According to r2SCAN meta-GGA, LaNb$_2$O$_6$ [No. 2] has a calculated least direct gap of 0.74 eV and a calculated band gap with spin-orbit coupling of 0.66 eV.

According to r²SCAN+rVV10, a (111)-oriented surface of Ag$_2$CuSbS$_4$ [No. 121] has a surface energy of 0.47 J/m².

At the r2SCAN meta-GGA level, Dy$_3$CoO$_6$ [No. 36] shows a density of 8.11 g/cm³ and an energy above competing phases of 44 meV/atom.

According to HSE06 hybrid DFT, Cd$_3$PCl$_3$ [No. 164] has a calculated band gap of 2.93 eV. Experiment gives Cd3PCl3 (phase not stated) an optical gap of 2.7 eV (UV-visible absorption).